Simulation summary

r²SCAN predicts that a Zn atom (neighbours O at 1.89, 2.00, 2.01 and 2.14 Å; nearest metal Zn at 3.10 Å) in am-InGaZnO4 (non-defective cell, melt-quench realization 6) (remark: not checked against measurements; a learned potential made the glass) has an initial-state Zn 1s binding-energy shift (relative to its element's mean in the defect-free film) of -0.32 eV.